Calculated properties

Sb$_2$Se$_2$Te, 2D sheet, -3% biaxial strain in its plane | r²SCAN | mean nearest-neighbor separation: 2.852 Å | vertical height h between the lowest and highest atoms: 7.343 Å | smallest first-neighbour distance of selenium: 2.782 Å | distance from Se to its farthest first-shell neighbor: 2.782 Å
ordered MnGa$_{0.5}$Al$_{0.5}$ (Pmmm), spins alternating (100) planes | GGA-PBE | electronic DOS in a window of about ±0.4 eV centered on the Fermi energy: 0.936 states/eV per atom | maximum local spin moment: 2.431 Bohr magnetons | energy referenced to the solution from a ferromagnetic initial guess: 200.3 meV per Mn atom
Zn2HgBeTe4 (#5) | HSE06@PBE | computed energy band gap: 1.82 eV
Ge3Si3N8 (Pm), +1.5% uniaxial strain along [100] | DFT-LDA | computed energy band gap: 3.34 eV
ordered SnSi$_{2.5}$Ge$_{2.5}$C (R3m) | PET-MAD-S 1.6 (machine-learned potential) | C$_{44}$: 45.28 GPa | ν$_{VRH}$: 0.260 | Vickers hardness predicted by an empirical model: 7.205 GPa | longitudinal acoustic velocity (polycrystalline average): 5.670 km s⁻¹ | speed of sound (shear waves, polycrystal): 3.228 km s⁻¹ | Debye temperature from elastic wave velocities: 394.8 K
RbMnO$_2$ (rubidium manganese oxide) (P1) | PBE+U | volume per atom: 18.1 Å³ per atom
SrHfBi$_2$Sb$_2$ (strontium hafnium bismuth antimonide) (Aem2), +1.5% biaxial strain in the (100) plane | GGA-PBEsol | volume per atom: 29.7 Å³ per atom
TiMoN (titanium molybdenum nitride) (I-4m2) | RPBE | electronic DOS in a window of about ±0.2 eV centered on the Fermi energy: 0.543 states/eV per atom
Co$_3$Nb$_4$O$_{13}$ (cobalt niobium oxide) (R3m) | PBE+U | volume per atom: 15.3 Å³ per atom
ordered Cu$_2$Sn$_{0.5}$Si$_{0.5}$O$_4$ (F-43m) | GGA-PBE | electronic DOS in a window of about ±0.4 eV centered on the Fermi energy: 0.580 states/eV per atom | spin polarization around the Fermi energy: -80.70 % | maximum local spin moment: 0.602 Bohr magnetons
Sr$_2$H$_2$ClBr (P4mm) | SevenNet-l3i5 (machine-learned potential) | C$_{44}$: 20.60 GPa
Re2STe3 (P-3m1, trigonal) | rev-vdW-DF2 | D$_{calc}$: 9.617 g/cc | mean nearest-neighbor separation: 2.614 Å | lattice parameter a: 3.409 Å | lattice parameter c: 27.02 Å | ⟨d⟩ from the Re site to its 6 NNs: 2.646 Å
ordered PbHf$_{0.5}$Ti$_{0.5}$O$_3$ (P4mm) | PBE0 | computed energy band gap: 4.24 eV
PdCuSn8 (C222) | AM05 | E$_{form}$: -0.16 eV/atom
SnSc$_2$Se$_4$ (tin scandium selenide), 2D sheet | r2SCAN+rVV10 (remark: doubtful) | ionization energy: 5.57 eV
NbPO$_5$ (P4/nmm), -3% biaxial strain in the (001) plane | RPBE | strain energy: 17.89 meV/atom | average in-plane stress (tensile positive): -6.881 GPa
Cd3SO6 (P21/m) | MACE-MPA-0 (machine-learned potential) (remark: doubtful: it includes the strain energy of another functional's geometry) | E$_{form}$: -1.32 eV/atom
Ta$_8$C$_5$ (tantalum carbide) (R-3m) | GGA-PBE | volume per atom: 13.2 Å³ per atom
ordered Hf$_{0.75}$Ti$_{0.25}$O$_2$ (I-42m) | SevenNet-l3i5+D3(BJ) (machine-learned potential) | volume per atom: 10.8 Å³ per atom
FeNiP (iron nickel phosphide) (Pm) | GGA-PBE (remark: doubtful) | electronic DOS in a window of about ±0.2 eV centered on the Fermi energy: 0.410 states/eV per atom | spin polarization around the Fermi energy: -53.06 %
HfSTe, sheet | GGA-PBE | workfunction: 4.65 eV
Al3SbAs2 (P3m1) | GGA-PBE | volume per atom: 25.6 Å³ per atom
In2TeS (Fmmm), -0.5% biaxial strain in the (001) plane | r²SCAN | lattice parameter a: 6.950 Å | b-axis length: 11.69 Å | lattice parameter c: 11.81 Å | D$_{calc}$: 5.388 g/cc | mean nearest-neighbor separation: 2.823 Å | smallest first-neighbour distance of tellurium: 2.811 Å
Ag$_5$LiF$_6$ (silver lithium fluoride) (P-3m1), on the lattice of Na5LiF6 | PW91 (remark: doubtful) | electronic DOS in a window of about ±0.4 eV centered on the Fermi energy: 0.113 states/eV per atom